Calculated properties

CHGNet 0.3.0 (machine-learned potential) run on HfS2, 2D sheet (remark: without LO-TO splitting) finished: maximum zone-center phonon frequency (no LO-TO splitting) = 292 cm^-1
MACE-MPA-0 (machine-learned potential) run on Pt6Mn5Cu in C2/m (remark: not the ground state; without LO-TO splitting) finished: maximum zone-center phonon frequency (no LO-TO splitting) = 224 cm^-1
hybrid DFT (HSE06) run on TaFeNi2 in P4/mmm (remark: doubtful: the cell isn't fully relaxed; without LO-TO splitting) finished: maximum zone-center phonon frequency (no LO-TO splitting) = 276 cm^-1
rVV10 run on C16H10O4S10 in P-1, under 2 GPa pressure (remark: doubtful: the cell isn't fully relaxed; without LO-TO splitting) finished: maximum zone-center phonon frequency (no LO-TO splitting) = 3116 cm^-1
rev-vdW-DF2 run on Sc2SSe2 in R3m (remark: without LO-TO splitting) finished: maximum zone-center phonon frequency (no LO-TO splitting) = 325 cm^-1
SevenNet-l3i5 (machine-learned potential) run on CoPt3Ni4 in P4/mmm (remark: without LO-TO splitting) finished: maximum zone-center phonon frequency (no LO-TO splitting) = 276 cm^-1
DFT (PBEsol) run on Ag2InBiI6 in R3 (remark: without LO-TO splitting) finished: maximum zone-center phonon frequency (no LO-TO splitting) = 139 cm^-1
PET-OMAD-S (machine-learned potential) run on RuZr5N5 in C2/m (remark: without LO-TO splitting) finished: maximum zone-center phonon frequency (no LO-TO splitting) = 585 cm^-1